Mg₃VS₄ (space group R3̄m), temperature: 300, mass of: V, mass: 24.3
functional: Boltzmann equation in r²SCAN+rVV10, with V's mass set to 24.3
remark: without scattering by spins
directionally averaged κL at 300 K from the r2SCAN phonon BTE with one element's mass altered: 14.50 W m⁻¹ K⁻¹
lattice thermal conductivity along the most conductive direction at 300 K (BTE, r2SCAN, atomic mass of one element changed): 14.81 W m⁻¹ K⁻¹
κ_lat along the lowest-conductivity axis (T = 300 K, BTE, r²SCAN, mass of one atomic species changed): 13.90 W m⁻¹ K⁻¹
ratio of maximum to minimum directional lattice thermal conductivity at 300 K from the Boltzmann transport equation with r2SCAN and an altered atomic mass for one element: 1.07
isotopically pure average lattice thermal conductivity at 300 K (r2SCAN, BTE, one element's mass changed): 15.14 W m⁻¹ K⁻¹
BTE-calculated LTC along the a axis at 300 K using r2SCAN with one element assigned a different mass: 14.81 W m⁻¹ K⁻¹

Ba₂SrTe₃ (space group Immm)
functional: r2SCAN
bulk modulus B0: 32 GPa